First-principles data

LDA gives Ba₂SnTiO₆ (barium tin titanium oxide) (P4mm) a calculated lowest direct bandgap of 2.592 eV.

MACE-MPA-0 (machine-learned potential) predicts that SrPbZr₂O₆ (strontium lead zirconium oxide) (Pmm2) has a lowest optical phonon frequency at Γ (imaginary shown as negative) of 50.20 cm-1.

r²SCAN predicts that Li₂MnO₂ (lithium manganese oxide) (Immm) (remark: not the ground state; doubtful: the run may have ended in a false, metastable or unconverged electronic or spin state) has a net spin moment of 0.60 μB/atom.

PET-MAD-S 1.6 (machine-learned potential) predicts that SnGe3O8 (Pmmm) (+3% biaxial strain in the (001) plane) has a volume per atom of 10.6 A^3/atom.

HSE06@PBE gives 1T-SnSSe a calculated lowest direct bandgap of 1.985 eV.

GGA-PBE predicts that FeCo₂NiB₂ (iron cobalt nickel boride) (Cm) (remark: doubtful: it includes the strain energy of another functional's geometry) has a formation enthalpy of -0.22 eV per atom.

PET-OMat-S (machine-learned potential) gives Co₄NiSi₁₀ (cobalt nickel silicide) (R3̄m) (biaxially strained by -3% in the (101̄0) plane) a strain energy of 21.04 meV/atom and a mean in-plane stress (negative in compression) of -8.692 GPa.

LDA gives Ta₂NbSi₆ (tantalum niobium silicide) (C222) (biaxially strained by -1.5% in the (001) plane) (remark: doubtful: it includes the strain energy of another functional's geometry) a strain energy of -7.337 meV/atom.